Formula & System & Theory & Remark & Result \\
\hline
anatase TiO2 supercell of 8 formula units with 2 La and 1 W substituting for Ti & lowest-energy configuration found, zero stress, space group P1 & DD-PBE0 on r2SCAN+rVV10 geometries & not checked against measurements; the anatase cell is probably only metastable; the anatase cell is partly reconstructed & theoretical band gap Eg 4.22 eV \\
wurtzite GaN doped with Si (12.5% of cation sites), charge-compensated by cation vacancies (4.17% of cation sites) & zero stress, single Ga40Si6N48 SQS, lowest-energy unconstrained switching path found, 48 f.u. reversed & HSE06 on r2SCAN+rVV10 geometries & - & theoretical band gap Eg (at the transition state) 2.57 eV \\
wurtzite AlN with B on 2.08% of the cation sites & stress-free, one quasi-random Al47BN48 cell & HSE06 & this method missed its lab check & theoretical band gap Eg (counting any defect levels) 5.63 eV \\
a 5-layer stack of WSe2 in AbA BcB CbC BaB AbA stacking & sites lettered from the bottom, anions in capitals & rev-vdW-DF2 with spin-orbit coupling & not checked against measurements & theoretical band gap Eg 0.94 eV \\
polar orthorhombic (Pca21) Hf0.75Zr0.25O2 with Ga on 6.25% of the cation sites and compensating vacancies on 1.56% of the O sites & stress-free, one quasi-random Hf23Zr7Ga2O63 cell & HSE06 & not checked against measurements & theoretical band gap Eg (counting any defect levels) 5.26 eV \\
antipolar Pbca-HfO2 with 12.5% of the host cations replaced by lutetium and 12.5% by tantalum & 0 GPa, Hf24Lu4Ta4O64 quasirandom supercell, single configuration & HSE06 on r2SCAN+rVV10 geometries & not checked against measurements & theoretical band gap Eg (counting any defect levels) 5.13 eV \\
Hf0.5Zr0.5O2 with the monoclinic P21/c structure, Be acceptors on 9.38% of the cation sublattice, O-site vacancies (4.69%) providing charge compensation & 0 GPa, Zr15Hf14Be3O61 quasirandom supercell, single configuration & HSE06 on r2SCAN+rVV10 geometries & not checked against measurements & theoretical band gap Eg (counting any defect levels) 5.12 eV \\
Be-doped wurtzite Zn0.67Mg0.33O with Be on 16.7% of cation sites & 0 GPa, one Zn24Mg16Be8O48 quasirandom supercell, spatially uniform +P to −P switching through P6_3/mmc & HSE06 on r2SCAN+rVV10 geometries & - & theoretical band gap Eg (at the transition state) 3.66 eV \\
anatase TiO2 with 1 Be for Ti and 2 interstitial H in 16 formula units & lowest arrangement found, stress-free, space group P1 & HSE06 on r2SCAN+rVV10 geometries & not checked against measurements & theoretical band gap Eg 3.67 eV \\
non-polar orthorhombic (Pbcn) HfO2 & clamped to the polar phase's (111) plane at +3% biaxial strain, in its own lowest orientation & PBEsol & not checked against measurements & theoretical band gap Eg 4.68 eV \\
Hf0.5Zr0.5O2:Ti (12.5 cat%) in the monoclinic P21/c phase & coherent with the (001) plane of the polar phase at +2% biaxial strain, in its own most stable orientation, one SQS supercell (Hf14Zr14Ti4O64) & PBEsol & not checked against measurements & theoretical band gap Eg (counting any defect levels) 2.96 eV \\
w-AlN:In with In at 25% of cation sites, filling adjacent (0001) cation layers successively & Al36In12N48 supercell, zero stress & r2SCAN & the same calculation in HSE06 missed its lab check & theoretical band gap Eg (counting any defect levels) 1.86 eV \\
polar orthorhombic (Pca21) ZrO2 with Mg on 3.12% of the cation sites and compensating vacancies on 1.56% of the O sites & (111) film at -1% biaxial strain, one quasi-random Zr31MgO63 cell, uniform polarization reversal through the tetragonal structure & HSE06 on r2SCAN+rVV10 geometries & - & theoretical band gap Eg (at the transition state) 5.36 eV \\
polar orthorhombic (Pca21) HfO2 with La on 6.25% of the cation sites and Ta on 6.25% of the cation sites & (001) growth plane, +2% biaxial strain, disorder represented by a single quasi-random Hf28La2Ta2O64 supercell & HSE06 on r2SCAN+rVV10 geometries & not checked against measurements & theoretical band gap Eg (counting any defect levels) 5.34 eV \\
layered hexagonal AlN alloyed with Be and Si (12.5% and 12.5% of the cation sublattice, respectively), flat layers imposed & 0 GPa, Al36Be6Si6N48 quasirandom supercell, single configuration & r2SCAN+rVV10 & the same calculation in HSE06 missed its lab check & theoretical band gap Eg (counting any defect levels) 3.50 eV \\
rutile TiO2 & pseudomorphic (001) layer, equibiaxial strain +2%, crystal symmetry I-4 & DD-PBE0 on r2SCAN+rVV10 geometries & not checked against measurements; its symmetry isn't settled & theoretical band gap Eg 3.15 eV \\
1L-Ga2Se3 (α-In2Se3 type) & ε_biaxial = +2%, optimised from a polar initial guess, 4-coordinated metal side down and 6-coordinated side up & HSE06 on r2SCAN+rVV10 geometries & not checked against measurements; another form is lower than the polar one & theoretical band gap Eg 1.70 eV \\
bulk wurtzite Al0.67Sc0.33N & ordered alloy with zigzag chains of the rarer cation, at -2% biaxial strain in its (0001) plane & RPBE on r2SCAN+rVV10 geometries & not checked against measurements & theoretical band gap Eg 3.19 eV \\
wurtzite Zn0.67Mg0.33O doped with Ti (2.08% of cation sites), charge-compensated by cation vacancies (2.08% of cation sites) & 0 GPa, Zn30Mg16TiO48 quasirandom supercell, single configuration & HSE06 & this method missed its lab check & theoretical band gap Eg (counting any defect levels) 2.95 eV \\
rutile TiO2 with 1 Al for Ti and 1 interstitial H in 8 formula units & lowest arrangement found, (110) film at 0% biaxial strain, space group P1 & r2SCAN+rVV10 & not checked against measurements & theoretical band gap Eg 2.51 eV \\
polar orthorhombic (space group No. 29, Pca2_1) HfO2 containing Mo on 6.25% of cation sites and compensating cation-site vacancies on 3.12% of cation sites & all stresses relaxed to zero, one SQS model Hf29Mo2O64, homogeneous (not domain-wall) switching with polar and spacer layers swapped & HSE06 on r2SCAN+rVV10 geometries & another path to the same state is lower & theoretical band gap Eg (at the transition state) 3.31 eV \\
polar orthorhombic (Pca21) HfO2 with Al on 6.25% of the cation sites and Nb on 6.25% of the cation sites & (001) growth plane, -2% biaxial strain, disorder represented by a single quasi-random Hf28Al2Nb2O64 supercell & LDA & not checked against measurements & theoretical band gap Eg (counting any defect levels) 3.16 eV \\
layered hexagonal (held flat) Al0.67Sc0.33N with Lu on 4.17% of the cation sites & stress-free, one quasi-random Al30Sc16Lu2N48 cell & PBEsol & the same calculation in HSE06 missed its lab check & theoretical band gap Eg (counting any defect levels) 1.29 eV \\
rock-salt Ga0.75Sc0.25N doped with 2.08 at.% Gd (cation basis) & 0 GPa, Ga35Sc12GdN48 quasirandom supercell, single configuration & PBEsol & the same calculation in HSE06 missed its lab check; 4f levels left out & theoretical band gap Eg (counting any defect levels) 1.30 eV \\
Sr-doped tetragonal (P42/nmc) HfO2 with Sr on 6.25% of cation sites and compensating vacancies on 3.12% of O sites & 0 GPa, Hf30Sr2O62 quasirandom supercell, single configuration & r2SCAN & not checked against measurements; the tetragonal cell is distorted, and is tetragonal only on average & theoretical band gap Eg (counting any defect levels) 4.78 eV \\
the 180° domain wall on (010) in polar orthorhombic (Pca21) ZrO2 & with the tetragonal pattern reversed and the polar layers in register, which is locally Pbca, strained across the polar axis by 0% along a and +1.5% along b & HSE06 on r2SCAN+rVV10 geometries & not checked against measurements & theoretical band gap Eg (of a single domain, on the supercell's k-mesh) 5.52 eV; theoretical band gap Eg (with the walls, on the supercell's k-mesh) 5.40 eV; valence band maximum relative to that of a single domain -0.01 eV; conduction band minimum relative to that of a single domain -0.13 eV \\
Ca-substituted polar orthorhombic ZrO2 with Ca on 3.12% of cation sites and 1.56% of the O sites vacant to compensate it & (111) growth plane, +1% biaxial strain, disorder represented by a single quasi-random Zr31CaO63 supercell & r2SCAN & not checked against measurements & theoretical band gap Eg (counting any defect levels) 3.95 eV \\
perovskite polymorph of BaTiO3 & (001) epi layer, fully strained to SrVO3, sp. gr. P4mm & G0W0@PBEsol on r2SCAN+rVV10 geometries & not checked against measurements & theoretical band gap Eg 3.98 eV \\
rutile TiO2 with 2 Sc for Ti and 1 O vacancy in 8 formula units & lowest arrangement found, (110) film at -2% biaxial strain, space group Imm2 & HSE06 on r2SCAN+rVV10 geometries & not checked against measurements; for one orientation of the dopants & theoretical band gap Eg 4.14 eV \\
Hf0.5Zr0.5O2 with the monoclinic P21/c structure, Ba acceptors on 3.12% of the cation sublattice, O-site vacancies (1.56%) providing charge compensation & coherent with the (111) plane of the polar phase at +3% biaxial strain, in its own most stable orientation, one SQS supercell (Zr16Hf15BaO63) & HSE06 on r2SCAN+rVV10 geometries & not checked against measurements & theoretical band gap Eg (counting any defect levels) 5.40 eV \\
AbC BcA-stacked parallel PtSe2-on-HfSe2 heterobilayer & site order bottom to top, uppercase = anion, coherently strained layers & HSE06 on r2SCAN+rVV10 geometries & not checked against measurements & theoretical band gap Eg 1.15 eV \\
Mg-doped tetragonal (P42/nmc) Hf0.5Zr0.5O2 with Mg on 3.12% of cation sites and compensating vacancies on 1.56% of O sites & coherent with the (111) plane of the polar phase at -3% biaxial strain, in its own most stable orientation, one SQS supercell (Zr16Hf15MgO63) & PBEsol & not checked against measurements; the tetragonal cell is distorted, and is tetragonal only on average & theoretical band gap Eg (counting any defect levels) 3.71 eV \\